First-principles data

Within r²SCAN+rVV10, a neutral Te vacancy in Y5GeTe5 (C2/m) is found to have a net magnetic moment of the vacancy supercell relative to the pristine supercell of 0.00 μ_B.
A neutral O-site vacancy (VO) in monoclinic Ba₇MgMn₄Fe₄O₂₄ (No. 8) was studied in r2SCAN meta-GGA, where its net magnetic moment of the vacancy supercell relative to the pristine supercell equals 2 μ_B.
A neutral Fe-site vacancy (VFe) in tetragonal Ca₂FeRuSi₂ (No. 115) was studied in r²SCAN+rVV10, where its net magnetic moment of the vacancy supercell relative to the pristine supercell equals 2.08 μ_B.
Within r2SCAN meta-GGA, a neutral Bi vacancy in Bi3O3S (R-3) is found to have a net magnetic moment of the vacancy supercell relative to the pristine supercell of 0.00 μ_B.
Within GGA-PBEsol, a neutral C-site vacancy (VC) in TiMo₂AlC₂ MAX phase is found to have a net magnetic moment of the vacancy supercell relative to the pristine supercell of 0.00 μ_B.
Within r2SCAN meta-GGA, a neutral O-site vacancy (VO) in delafossite AgScO₂ (No. 166) is found to have a net magnetic moment of the vacancy supercell relative to the pristine supercell of 0.00 μ_B.
A neutral Se vacancy in BaLaCuSe3 (Pnma) was studied in r²SCAN+rVV10, where its net magnetic moment of the vacancy supercell relative to the pristine supercell equals 0.00 μ_B.
A neutral N-site vacancy (VN) in cubic GaZr₇N₈ (No. 225) was studied in r2SCAN meta-GGA, where its net magnetic moment of the vacancy supercell relative to the pristine supercell equals 0.00 μ_B.
Within r2SCAN meta-GGA, a neutral N vacancy in Y2TiN3 (P-3m1) is found to have a net magnetic moment of the vacancy supercell relative to the pristine supercell of 0.00 μ_B.
Within r2SCAN meta-GGA, a neutral Mn-site vacancy (VMn) in tetragonal MnPt₂ (No. 141) is found to have a net magnetic moment of the vacancy supercell relative to the pristine supercell of 4.79 μ_B.
Within r2SCAN meta-GGA, a neutral N vacancy in CaZrN2 (R-3m) is found to have a net magnetic moment of the vacancy supercell relative to the pristine supercell of 0.00 μ_B.
A neutral S vacancy in BaSnS3 (Pnma) was studied in r²SCAN+rVV10, where its net magnetic moment of the vacancy supercell relative to the pristine supercell equals 0.00 μ_B.
Within r2SCAN meta-GGA, a neutral O-site vacancy (VO) in trigonal Mg₃Nb₆O₁₁ (No. 164) is found to have a net magnetic moment of the vacancy supercell relative to the pristine supercell of 0.00 μ_B.
Within r2SCAN meta-GGA, a neutral Zn-site vacancy (VZn) in tetragonal PrRh₂Zn₄ (No. 136) (remark: 4f moments left out) is found to have a net magnetic moment of the vacancy supercell relative to the pristine supercell of 0.00 μ_B.
Within r2SCAN meta-GGA, a neutral N-site vacancy (VN) in orthorhombic Hf₃TaN₂ (No. 63) is found to have a net magnetic moment of the vacancy supercell relative to the pristine supercell of 0.00 μ_B.
Within r2SCAN meta-GGA, a neutral Ba vacancy in Ba6Ag5 (Immm) is found to have a net magnetic moment of the vacancy supercell relative to the pristine supercell of 0.00 μ_B.
Within r2SCAN meta-GGA, a neutral Cu vacancy in CuZn2GaS4 (I-42m) is found to have a net magnetic moment of the vacancy supercell relative to the pristine supercell of 0.00 μ_B.
Within r²SCAN+U, a neutral Mn-site vacancy (VMn) in monoclinic Na₂MnO₃ (No. 12) is found to have a net magnetic moment of the vacancy supercell relative to the pristine supercell of 5 μ_B.
A neutral In-site vacancy (VIn) in rhombohedral Ac₂InTe (No. 166) was studied in r²SCAN+rVV10, where its net magnetic moment of the vacancy supercell relative to the pristine supercell equals 0.00 μ_B.
Within r2SCAN meta-GGA, a neutral Co vacancy in Mn2CoAl (F-43m) is found to have a net magnetic moment of the vacancy supercell relative to the pristine supercell of -2.75 μ_B.
Within r2SCAN meta-GGA, a neutral Te-site vacancy (VTe) in orthorhombic Sc₃GeTe₂ (No. 70) is found to have a net magnetic moment of the vacancy supercell relative to the pristine supercell of 0.00 μ_B.
A neutral O-site vacancy (VO) in cubic AcGaO₃ (No. 221) was studied in r2SCAN meta-GGA, where its net magnetic moment of the vacancy supercell relative to the pristine supercell equals 0.00 μ_B.
A neutral Fe-site vacancy (VFe) in trigonal Fe₅Si (No. 164) was studied in r2SCAN meta-GGA, where its net magnetic moment of the vacancy supercell relative to the pristine supercell equals -1.87 μ_B.
A neutral Al vacancy in AlRuO4 (P21/c) was studied in r2SCAN meta-GGA, where its net magnetic moment of the vacancy supercell relative to the pristine supercell equals 0.00 μ_B.